RbCaH3 (Pm-3m), element: H, temperature: 600, vacancies: 2 by PET-MAD corrected by r2SCAN, by classical dynamics (remark: an upper limit) → log₁₀ D*(H) (value or upper bound, 600 K, 2% H vacancies, MD with a DFT-corrected MLIP) -6.97 cm²/s, log H-ion conductivity (or upper bound) at 600 K with 2% H vacancies -1.90 log₁₀ of S/cm
NaLaFeH6 (F-43m) by PET-MAD corrected by r2SCAN, by classical dynamics (remark: an upper limit) → log₁₀ D*(H) (value or upper bound, 600 K, 2% H vacancies, MD with a DFT-corrected MLIP) -8.10 cm²/s, log H-ion conductivity (or upper bound) at 600 K with 2% H vacancies -2.81 log₁₀ of S/cm
NaLiBa₂H₆ (#225), element: H, temperature: 600, vacancies: 2 by PET-MAD corrected by r2SCAN, by classical dynamics → log₁₀ D*(H) (value or upper bound, 600 K, 2% H vacancies, MD with a DFT-corrected MLIP) -6.14 cm²/s, log H-ion conductivity (or upper bound) at 600 K with 2% H vacancies -1.21 log₁₀ of S/cm, Arrhenius barrier E_act for H diffusion at a vacancy fraction of 2% on H sites, by MD with a DFT-corrected force field 0.33 eV